crystal; symmetry; system; functional; remark; result; experimental value
4H-silicon carbide; -; Cᵢ–Fᵢ pair, 4H polytype, charge state -2, S = 1/2, approximately Cs symmetry; r2SCAN on HSE06 geometries; -; "net spin on all the C atoms 0.78 electrons; net spin on all the F atoms 0.00 electrons; net spin on all the Si atoms 0.22 electrons"; -
wurtzite gallium nitride; P6₃mc, #186; Zn_Ga, most stable configuration of each charge state; r2SCAN meta-GGA; not checked against measurements; "transition level above valence band (0/-1) 0.25 eV; pressure coefficient of the transition level's height above the valence band (0/-1) 2 meV/GPa; pressure coefficient of the transition level's depth below the conduction band (0/-1) 33 meV/GPa"; GaN (P63mc): defect level above the valence band = 1.72 eV (for Zn, acceptor, one of four Zn-related levels)
isolated slab with 6 metal-atom layers built from bulk P21/c Hf₀.₅Zr₀.₅O₂ in the (100) orientation; -; ordering: alternating Hf/Zr planes, added O (as peroxide): 2 per face per cell, cell area: 27 Å²; r2SCAN+rVV10; not checked against measurements; "mean bond length in cation layer 1 (counted from the surface, mean of both faces) 2.115 Å; mean bond length in cation layer 2 (counted from the surface, mean of both faces) 2.135 Å; mean bond length in cation layer 3 (counted from the surface, mean of both faces) 2.133 Å"; -
Cl/Cu(110) with 1.4 Cl atoms nm⁻² adsorbed on the originally clean surface; -; removal of one surface atom as CuCl(g), lateral cell area of 0.72 nm²; r2SCAN+rVV10; "not checked against measurements; an upper bound"; removal energy (at the easiest site found, with any ligands taken from the surface) 4.43 eV; -